Calculated properties

| formula | symmetry | method | mean atomic volume [Å³ per atom] |
|---|---|---|---|
| orthorhombic Mn2Pt | Cmcm, #63 | r2SCAN | 15 |
| CuMg4V2O10 | P1 | HSE06 | 11 |
| tetragonal LaVS4 | P4/nbm, #125 | r2SCAN+rVV10 | 23 |
| rhombohedral Zn3BN3 | R32, #155 | r2SCAN | 12 |